Hf2BBi in P63/mmc, rich: Bi | r²SCAN | surface energy of the lowest termination of the easiest face at the Bi-rich limit: 0.15 J/m² | work function of the lowest termination of the easiest face at the Bi-rich limit: 4.67 eV